DFT results

According to r2SCAN molecular dynamics, the recoil ejection of Mg from the surface of initially clean MgO(100) in which O is replaced by 2 F, 11.4 per square nanometre (kick along the outward normal to the Mg atom, which has 5 Mg-F bonds to the surface and lies 0.45 Å below the highest atom, 1.41 nm² cell at 0 K, one trajectory after a recoil of 15.9 eV) has a spin moment inside the atomic spheres of the magnesium at 44.31 fs of 0.22 μ_B, a spin moment inside the atomic spheres of the magnesium at 53.59 fs of 0.23 μ_B, a spin moment inside the atomic spheres of the magnesium at 66.15 fs of 0.17 μ_B, a spin moment inside the atomic spheres of the magnesium at 80.01 fs of 0.17 μ_B and a spin moment inside the atomic spheres of the magnesium at 92.56 fs of 0.16 μ_B.